Simulation summary

Crystal  Symmetry  Case  Functional  Remark  Result
RaHN  I4mm  neutral Ra vacancy, 24-atom cell  DFT (PBEsol)  doubtful: the moment doesn't fit the electron count, so bands are partly filled on this k-mesh  net spin moment of the cell 1.852 μB; largest spin moment on one atom 0.235 μB
Cu2NiSnO4  P2/m  Co substituting for Cu (site 2 of 2), 25% Co  DFT (PBEsol)  -  net spin moment of the cell 6.016 μB; largest spin moment on one atom 1.842 μB
Al1 La3 O6  Cmc21  P_O (site 3 of 4), substituted fraction x = 1/24  DFT (PBEsol)  -  net spin moment of the cell 1 μB; largest spin moment on one atom 0.370 μB
Hg1 Mg2 Se4 Zn1  I-42m  Cu_Mg, substituted fraction x = 1/8  TASK  -  net spin moment of the cell 1 μB; largest spin moment on one atom 0.351 μB
CuCNS  P63mc  Rh substituting for Cu, 25% Rh  DFT-LDA  doubtful  net spin moment of the cell 0.248 μB; largest spin moment on one atom 0.184 μB
In6 S1 Se5  P3m1  Zn_In (site 2 of 6), substituted fraction x = 1/18  rVV10  doubtful  net spin moment of the cell 0.245 μB; largest spin moment on one atom 0.021 μB
triclinic CuWO4  P-1  Ta substituting for Cu, 1 in 4  HSE06 hybrid DFT  not the ground state  net spin moment of the cell 0.000 μB; largest spin moment on one atom 0.000 μB
Al1 Hf1 Mn4  F-43m  Fe_Mn, substituted fraction x = 1/16  DFT (PBEsol)  doubtful: two programs disagree under PBEsol  net spin moment of the cell 6.807 μB
alpha-rhombohedral B  -  O_B (7-fold site), substituted fraction x = 1/48  DFT (PBEsol)  -  net spin moment of the cell 1 μB; largest spin moment on one atom 0.185 μB
F7 Fe1 Na2 Ni1  Imma  V_Fe^{×}, cell size N_atoms = 44  DFT (PBEsol)  not the ground state  net spin moment of the cell 20 μB; largest spin moment on one atom 3.940 μB
Cd3 Mg2 Se3 Te2  Cm  Cd_Te^{×} (next to 1 Cd and 3 Mg), cell size N_atoms = 30  DFT (PBEsol)  doubtful: the moment doesn't fit the electron count, so bands are partly filled on this k-mesh  net spin moment of the cell 1.556 μB; largest spin moment on one atom 0.161 μB
H2MnP2O7  C2/c  As substituting for P, 1 in 8  TASK  -  net spin moment of the cell 20 μB; largest spin moment on one atom 4.685 μB
Co6 Fe1 Ge1  P-6m2  Ni_Co (site 1 of 2), substituted fraction x = 1/18  r2SCAN meta-GGA  -  net spin moment of the cell 37.49 μB; largest spin moment on one atom 2.986 μB
Mg1 O8 Zn7  C2  V_Zn^{×} (site 3 of 4), cell size N_atoms = 32  r2SCAN meta-GGA  -  net spin moment of the cell 2 μB; largest spin moment on one atom 0.346 μB
Ca2SnO4  Pbam  Zn substituting for Sn, 1 in 4  r2SCAN+rVV10  -  net spin moment of the cell 2 μB; largest spin moment on one atom 0.297 μB
UCoO4  Imma  Fe substituting for Co, 1 in 4  DFT (PBEsol)  -  net spin moment of the cell 13 μB; largest spin moment on one atom 3.624 μB
orthorhombic BaTiO3  -  Lu_Ba, Lu doping level: 25%  DFT-LDA  doubtful  net spin moment of the cell 0.002 μB; largest spin moment on one atom 0.000 μB
hexagonal perovskite Ba5Ta4O15  -  Pb_Ta (3-fold site), substituted fraction x = 1/4  SCAN  -  net spin moment of the cell 1 μB; largest spin moment on one atom 0.305 μB
Fe1 Na1 O8 Se2  C2/m  F_O (site 3 of 3), substituted fraction x = 1/24  DFT (PBEsol)  -  net spin moment of the cell 14 μB; largest spin moment on one atom 3.734 μB
MgO2  Pa-3  Pd substituting for Mg, 1 in 16  r2SCAN meta-GGA  -  net spin moment of the cell 2 μB; largest spin moment on one atom 1.300 μB
Cl2 I2 Zr1  P2/c  V_Cl^{×}, cell size N_atoms = 30  N12  -  net spin moment of the cell 1 μB; largest spin moment on one atom 0.426 μB
Cs1 K2 O2 Rh1  I4/mmm  V_K^{×}, cell size N_atoms = 30  r2SCAN+D3(BJ)-ATM  -  net spin moment of the cell 9 μB; largest spin moment on one atom 1.067 μB
BaSr2Ti3O9  P-3m1  neutral O vacancy (site 2 of 2), 30-atom cell  r2SCAN meta-GGA  doubtful: the moment doesn't fit the electron count, so bands are partly filled on this k-mesh  net spin moment of the cell 1.203 μB; largest spin moment on one atom 0.147 μB
Bi2 Br2 Mg1 Mn1 S4  C2/m  As_S (4-fold site), substituted fraction x = 1/12  BEEF-vdW  not the ground state  net spin moment of the cell 14 μB; largest spin moment on one atom 4.354 μB